r2SCAN+U gives Na2CrO4-type lithium cobalt(II) phosphate an E(lowest collinear) − E(spin spiral) of 0.4 meV per magnetic atom, a spin-spiral rotation angle per unit length of 203 ° per nm, a modulation period of the spiral spin structure of 18 Å and a deviation from collinearity of the nearest mutually rotated spins in the spin spiral of 58 degrees.